Calculated properties

| Formula | Symmetry | Method | Result |
|---|---|---|---|
| Ag3TiTe4 | P-43m | r2SCAN+rVV10 | mean Bader charge (Ag) 0.05 e; mean Bader charge (Ti) 1.47 e; mean Bader charge (Te) -0.40 e |
| Ba<sub>2</sub>SrCa<sub>9</sub> | P4/mmm, tetragonal | r²SCAN | mean Bader charge (Ba) 0.62 e; mean Bader charge (Sr) 0.88 e; mean Bader charge (Ca) -0.24 e |
| Sr<sub>2</sub>Ag<sub>6</sub>Zn<sub>3</sub> | R-3c, rhombohedral | r²SCAN | mean Bader charge (Sr) 1.41 e; mean Bader charge (Ag) -0.51 e; mean Bader charge (Zn) 0.08 e |
| FeRuBr6 | Cm | r2SCAN+U+rVV10 | mean Bader charge (Fe) 1.35 e; mean Bader charge (Ru) 0.96 e; mean Bader charge (Br) -0.39 e |
| ScHf<sub>3</sub> | Imm2, orthorhombic | r²SCAN | mean Bader charge (Sc) 1.20 e; mean Bader charge (Hf) -0.40 e |
| AgBi<sub>2</sub>S<sub>4</sub> | Fd-3m, cubic | r2SCAN+rVV10 | mean Bader charge (Ag) 0.53 e; mean Bader charge (Bi) 1.37 e; mean Bader charge (S) -0.82 e |
| Mn2OF2 | P1 | r2SCAN+U | mean Bader charge (Mn) 1.57 e; mean Bader charge (O) -1.41 e; mean Bader charge (F) -0.86 e |
| GaZrF<sub>5</sub> | P2<sub>1</sub>/c, monoclinic | r²SCAN | mean Bader charge (Ga) 0.90 e; mean Bader charge (Zr) 2.91 e; mean Bader charge (F) -0.76 e |
| Y<sub>3</sub>Pd<sub>3</sub>Zn<sub>8</sub> | Immm, orthorhombic | r²SCAN | mean Bader charge (Y) 1.70 e; mean Bader charge (Pd) -0.88 e; mean Bader charge (Zn) -0.31 e |
| SrLa<sub>5</sub>Ag<sub>6</sub> | Cmmm, orthorhombic | r²SCAN | mean Bader charge (Sr) 1.28 e; mean Bader charge (La) 1.32 e; mean Bader charge (Ag) -1.32 e |
| Y<sub>4</sub>RhGa | C2/c, monoclinic | r²SCAN | mean Bader charge (Y) 1.20 e; mean Bader charge (Rh) -2.32 e; mean Bader charge (Ga) -2.48 e |
| BaPd4SbAs2 | P4/mmm | r²SCAN | mean Bader charge (Ba) 1.30 e; mean Bader charge (Pd) -0.27 e; mean Bader charge (Sb) 0.51 e; mean Bader charge (As) -0.37 e |